Computed values

[PBE+D3] trigonal Al₃As₂Sb (P3m1), +1.5% strain applied along the [0001] axis: theoretical band gap = 0.64 eV
[PET-OMAD-S+D3(BJ) (machine-learned potential)] monoclinic scandium gallium nitride Sc₃Ga₂N₅ (C2/m), -1.5% equibiaxial strain in (100): energy relative to the unstrained cell = 6.482 meV/atom, mean in-plane stress, positive in tension = -6.879 GPa
[r2SCAN meta-GGA] cristobalite-like germanium diselenide (I4̄2d), ε = -2.4% along [100], all other strain components zero (remark: doubtful: it includes the strain energy of another functional's geometry): energy relative to the unstrained cell = 6.421 meV/atom
[HSE06 hybrid DFT] GeP (germanium phosphide), two-dimensional structure, +0.75% in-plane biaxial strain: ionization potential = 6.08 eV
[PBE+U] monoclinic K₃CrGe₂O₇ (C2/c): net moment = 0.00 μB per atom
[optB88-vdW+U] HgO (F-43m) (remark: without LO-TO splitting): top optical phonon = 195 cm⁻¹
[DFT (PBEsol)] trigonal Ti₄Mo₂CN (P3̄m1), under 8 GPa: density of states within about 0.2 eV of the Fermi level = 0.864 states/eV per atom
[r2SCAN meta-GGA] orthorhombic titanium niobium oxide TiNb₃O₈ (Immm), -3% equibiaxial strain in (001): volume = 10.9 Å³ per atom
[r2SCAN+rVV10] orthorhombic Pb₈SSe₇ (Pmmm) (remark: doubtful): hole mass (harmonic mean over directions) = 0.124 m_e
[r2SCAN meta-GGA] tetragonal Ti₂Mo₂CN (I4̄m2): volume = 12.7 Å³ per atom
[DFT (PBE)] CoPd3Ge2 (Amm2): density of states within about 0.2 eV of the Fermi level = 0.966 states/eV per atom, spin polarisation near the Fermi level = -53.68 %, largest spin moment on one atom = 1.678 μB
[PET-OMat-S (machine-learned potential)] MnSnO3 (R3c): elastic constant C44 = 72.24 GPa, Poisson's ratio (Hill average) = 0.299, longitudinal speed of sound in a polycrystal = 6.402 km/s, transverse speed of sound in a polycrystal = 3.425 km/s, elastic Debye temperature = 493.3 K
[WC] monoclinic LiSbS₂ (C2/c): theoretical band gap = 0.00 eV
[DFT (PBE)] monoclinic chromium platinum sulfide CrPtS₄ (P2/m), ε = +1.5% along [001], all other strain components zero: density of states within about 0.2 eV of the Fermi level = 0.423 states/eV per atom, spin polarisation near the Fermi level = 31.81 %, largest spin moment on one atom = 2.947 μB
[DFT (PBE)] MgNi2In (Fm-3m), on the lattice of MgAg2In (remark: without LO-TO splitting): top optical phonon = 162 cm⁻¹
[DFT (PBEsol)] Ru2Ir5Co5 (P3m1), +3% biaxial strain in the (10-10) plane (remark: doubtful): net moment = 0.68 μB per atom